Simulation summary

r2SCAN+rVV10 gives initially bare NiSi(010), in the setting Pnma, whose b is the shortest axis, after adsorbing 3.5 Cl per nm² (1.13 nm² cell) (remark: the starting surface has a lower form) a work function of 5.31 eV and a change in work function from the unmodified surface of 0.53 eV. LAK on r2SCAN geometries gives an O atom (bonded to 1 Ga and 3 Zn; to 1 Ga and 2 Zn without the defect; 2.98 Å from the defect) at an O vacancy (charge 0; the missing O was bonded to 2 In and 1 Zn; nearest metals Zn at 1.7 Å, In at 1.8 Å, In at 2.2 Å, Zn at 2.7 Å and Zn at 3.1 Å) in amorphous InGaZnO4 (remark: such values missed their lab check; a learned potential made the glass) a quadrupole coupling C_Q of ¹⁷O of 3.31 MHz. rev-vdW-DF2 predicts that F at a subsurface interstitial site of Si-terminated NiSi2(111) (areal fluorine concentration 2.0 nm⁻², lowest-energy configuration with the atom in the first 2.58 Å below the surface) has a height of F above the clean surface's top atoms of -2.03 Å, a distance from F to the nearest Si of 1.86 Å and a Bader charge of F of -0.95 e. r2SCAN+rVV10 gives Si(OEt)4 adsorbed on chlorinated monoclinic HfO2(-111), with 2.3 terminal Cl and 6.9 bridging Cl per nm² (undissociated, 0.76 molecules/nm²) a net Bader charge on the adsorbate of 0.01 e and a vacuum level shift on adsorption of -0.18 eV. PBEsol ΔSCF on r2SCAN+rVV10 geometries predicts that an F atom (bonded to 3 Cu of the surface) of reacted ClF (split into F (on Cu) and Cl (on Cu)) on bare (111)-oriented copper surface (surface coverage 1.14 nm⁻²) (remark: its lab check passed, but had no case like this; other products may be lower) has a core-level F 1s binding energy (from the Fermi level, calibrated to one measured line) of 683.19 eV. ωB97M-V//ωB97X-D3(BJ) predicts that the gas-phase dissociative electron attachment e⁻ + SiOClBr → SiClBr + O⁻ (remark: not checked against measurements) has a thermochemical threshold energy at 0 K of 3.88 eV. r2SCAN meta-GGA predicts that substitutional Te (TeSi) in silicon (charge state +1, 1 unpaired electron) (remark: sensitive to a small gap between the defect's levels) has a stretching force constant between Te and Si (the nearest Si) of 4.6 eV/Å² and a stretching force constant between Te and Si (the 2nd to 4th nearest Si) of 3.2 eV/Å². ωB97M-V//PBE0-D3(BJ) gives the gas-phase reaction AsH2(NEt2) → AsH2(NHEt) + C2H4 (remark: not checked against measurements) an activation enthalpy at 298 K (one step) of 270.4 kJ/mol, a Gibbs energy of activation at 298 K and 1 bar (one step) of 271 kJ/mol, a Gibbs energy of activation at 500 K and 1 bar (one step) of 271 kJ/mol and a Gibbs energy of activation at 700 K and 1 bar (one step) of 270 kJ/mol. r2SCAN+rVV10 on rescaled r2SCAN geometries predicts that a neutral C vacancy (VC) in ditungsten carbide (P-31m) (lowest-energy C site, referenced to elemental C) (remark: not checked against measurements) has a defect formation energy of 0.1 eV. RPBE//rev-vdW-DF2 gives cyclo-CCCH2CH2CCCH2CH adsorbed on Ru(0001) (remark: the same calculation in rev-vdW-DF2 missed its lab check) a formation energy (against CH4(g) and H2(g)) of 10.11 eV. r2SCAN+rVV10 on rescaled rev-vdW-DF2 geometries gives O at a subsurface interstitial site of Al-terminated RuAl(100) (1.4 O atoms/nm², lowest-energy site 2.15–4.3 Å below the surface) (remark: the same calculation in rev-vdW-DF2 missed its lab check on pure metals) an absorption energy (O taken from gaseous H2O minus H2, negative if exothermic) of 1.46 eV and an energy relative to O on the surface of 2.61 eV. PBEsol on HSE06 geometries predicts that a Ti interstitial defect (Ti_i) in beta-silicon nitride (charge +1, spin 3/2, about S6 symmetry, nucleus: Ti with 6 N at 2.43 Å, part of the defect and with the most spin) (remark: transition-metal guests' couplings missed their lab check; the orbital term is left out, and may be large) has an axial ⁴⁷Ti hyperfine coupling b (A∥ = a + 2b) of -1.78 MHz. B2GP-PLYP-D3(BJ)//ωB97X-D3(BJ) predicts that the gas-phase dissociation AlH3(AsH3) → AlH2(AsH3) + H (remark: not checked against measurements) has a bond dissociation energy at 0 K of 3.53 eV. r2SCAN-D4//ωB97X-D3(BJ) gives gaseous Si(OEt) (name: ethoxosilicon) (remark: not checked against measurements) a vertical ionization energy of 6.79 eV, an adiabatic ionization energy of 6.24 eV, a vertical electron affinity of 0.49 eV, an adiabatic electron affinity of 0.62 eV and an anion vertical detachment energy of 0.74 eV. ωB97M-V/SMD//B3LYP-D4 predicts that OH⁻-induced splitting of the Ge–N bond in the oxidized germanium nitride surface model Ge(OH)3-NH2 under aqueous conditions (3 additional explicit H₂O, etchant at 1 mol L⁻¹, associative reaction path) (remark: this method missed its lab check) has a Gibbs energy of the third intermediate relative to the separated reactants (adduct, 25 °C) of -15.9 kJ/mol, a Gibbs energy of the fourth transition state relative to the separated reactants (Ge-N breaks, 25 °C) of -12.1 kJ/mol and a Gibbs energy of the product complex relative to the separated reactants (25 °C) of -26.3 kJ/mol. PBE0-D3(BJ)/SMD//B3LYP-D4 with no outer waters predicts that the aqueous conversion of [Cd(C2H7NO)(H2O)4]²⁺ (octahedral, singlet, ligand bound by 1 alcohol OH and 1 amine N, protonated at coordinated alcohol O) to [Cd(C2H7NO)(H2O)5]²⁺ (octahedral, singlet, ligand bound by 1 amine N, protonated at alcohol O) (balanced by liquid water; ligand, in any protonation state: ethanolamine) (remark: not checked against measurements) has a standard Gibbs energy change at 25 °C of 15.0 kJ/mol. r2SCAN+rVV10 predicts that an unsupported (100) thin film of I41/amd anatase TiO2 with a thickness of 3 metal-atom layers (no adsorbates) (remark: not checked against measurements; it may have no barrier to the lower form; only metastable) has a mean bond length of O bound to 2 cations (at the surface) of 1.83 Å, a mean Bader charge of O bound to 2 cations (at the surface) of -1.04 e, a mean bond length of O bound to 3 cations (at the surface) of 2.01 Å and a mean Bader charge of O bound to 3 cations (at the surface) of -1.25 e. PBE0-D3(BJ) on r2SCAN+rVV10 geometries gives one He atom in Si46N32C26H28 model of a-SiCN:H at 21 at% H (at the limiting constriction of one cell, ringed by 9 Si, 4 C and 5 N atoms, centre 1.49 Å from the nearest atom of the unperturbed matrix, nearest contact He–H at 1.72 Å) (remark: not checked against measurements; the glass is a bond-switching model) a barrier to permeation (highest point of the easiest path through the glass, relative to the free gas) of 0.56 eV and a barrier to diffusion (highest point of the easiest path through the glass, relative to the lowest site) of 0.58 eV. r2SCAN+rVV10 predicts that pinacolborane adsorbed on Mo (110), bare (in-plane cell area 1.12 nm²) has a shortest distance from the molecule's B to the surface's Mo of 2.29 Å, a shortest distance from the molecule's H to the surface's Mo of 1.82 Å, a shortest distance from the molecule's O to the surface's Mo of 2.27 Å, an elongation of the molecule's most stretched B-H bond on adsorption of 16 % and a net Bader charge of the adsorbed molecule of -0.71 e. harmonic transition-state theory on optB88-vdW//rev-vdW-DF2 predicts that SiClF2_ads → SiF2_ads + Cl_ads on silicon-terminated Mo5Si3(110) (remark: the same calculation in rev-vdW-DF2 missed its lab check on barriers) has a log10 of the forward rate constant in s⁻¹ (200 °C) of 9.4, a log10 of the forward rate constant in s⁻¹ (300 °C) of 10.0, a log10 of the forward rate constant in s⁻¹ (400 °C) of 10.5 and a log10 of the backward rate constant in s⁻¹ (300 °C, per site at unit coverages) of 4.3. rev-vdW-DF2//r2SCAN+rVV10 predicts that the reaction Ti(NMe2)3* → Ti(NMe2)2* + NMe2* (further dissociation; following Ti(NMe2)4 → Ti(NMe2)3* + NMe2*; the grafted Ti is bonded to three Ir of the surface) on bare Ir(111) (1.02 nm² cell) (remark: not checked against measurements) has an activation barrier of 0.96 eV and a reverse barrier of 0.20 eV. transition-state theory on r2SCAN+rVV10 gives the reaction RuO4 → RuO3* + O* at a full inhibitor layer of 1,3-dimethylimidazol-2-ylidene (bound by IMe → C5H7N2* + ½ H2; 3.4 per nm²) on bare TiN(100) slab (10 Pa gas pressure, 1.78 nm² cell) (remark: not checked against measurements; from a constrained structure, not a true saddle; its electronic state is in doubt; other bonds change too; with estimated vibrations) a log10 of the net rate per site in s⁻¹, ignoring competing reactions (150 °C) of 4.3, a log10 of the net rate per site in s⁻¹, ignoring competing reactions (250 °C) of 4.3 and a log10 of the net rate per site in s⁻¹, ignoring competing reactions (350 °C) of 4.2. PBE0-D3(BJ)//ωB97X-D3(BJ) predicts that the gas-phase electron-impact dissociative ionization TaF2Cl3 + e⁻ → F⁺ + TaFCl3 + 2e⁻ (remark: not checked against measurements) has a thermochemical threshold energy at 0 K of 22.88 eV. r2SCAN with spin–orbit coupling predicts that Ca5Au4 (P21/c) (structure optimized with r2SCAN, axes chosen so that b > a > c) has a mean Fermi velocity of 3.38 ×10⁵ m/s.